Q: What does HSE06 give for Si_2O≡Si dangling bond near the Si(001)/HfSiO4 interface (0.6 Å into the Si from interface 2, the lower (001) face of Si against HfSiO4, total charge 0, reaction: Si• + H2S → Si-SH + H) (remark: one path at one site in one model; the bonds that change differ from those named; the released atom ends up bonded, not free; not checked against measurements)?
A: The transition-state energy relative to the isolated neutral dangling bond and gas-phase H2S is 1.41 eV and the relative energy of the final state (zero: separated neutral dangling bond and H2S gas molecule) is 0.53 eV.

Q: What does RPBE give for a Ga DB backed by three N atoms near the interface of SiO2 with the polar faces of GaN (0.7 Å into the GaN from interface 1, the Ga face, (0001), of GaN against SiO2, total charge 0, reaction: Ga• + H2S → Ga-SH + H) (remark: one path at one site in one model; a route with other bond changes is lower; the released atom ends up bonded, not free; more than one step, with one saddle converged; not checked against measurements)?
A: The transition-state energy relative to the isolated neutral dangling bond and gas-phase H2S is 2.50 eV.